DFT results

PBEsol on HSE06 geometries gives a Be dopant on an Al site in alpha-alumina (charge +1, spin 1, about C1 symmetry, nucleus: O with 3 Al at 1.89 to 1.98 Å, with the most spin, mean of 2 alike) an isotropic ¹⁷O hyperfine coupling a of -12.7 MHz, an axial ¹⁷O hyperfine coupling b (A∥ = a + 2b) of -42.6 MHz, a quadrupole coupling eQVzz/h of ¹⁷O of -7.88 MHz and a net spin on the atom (in its Voronoi cell) of 0.573 electrons.
DD-PBE0 on HSE06 geometries gives the Zn–Zn complex (Zn_Ga–Zn_Ga) in β-gallium oxide (charge -1, spin 1/2, on the Ga site with 4 O at a mean 1.84 Å and the Ga site with 4 O at a mean 1.84 Å, about Cs symmetry, nucleus: O with 1 Ga at 1.97 Å and 2 Zn at 1.99 Å, with the most spin) an isotropic ¹⁷O hyperfine coupling a of -63.8 MHz, an axial ¹⁷O hyperfine coupling b (A∥ = a + 2b) of -128 MHz, a quadrupole coupling eQVzz/h of ¹⁷O of -12.8 MHz and a net spin on the atom (in its Voronoi cell) of 0.845 electrons.